crystal & system & functional & remark & thermodynamic charge-state transition energy (+2/0) measured from the valence band top of 4H-SiC [eV] \\
\hline
O dangling bond (backed by one Si) with added CH3 near the interface of SiO2 on the polar faces of 4H-SiC & 3.3 Å into the amorphous SiO2 from interface 1, the Si face, (0001), of 4H-SiC against SiO2 & TASK & one site in one model; a lower structure may be missing; the same calculation in HSE06 missed its lab check & 0.26 \\